formula	space group	case	method	work function φ [eV]
YPd2Ga	Pnma	(100) surface, 3.6 Å film	r²SCAN	4.17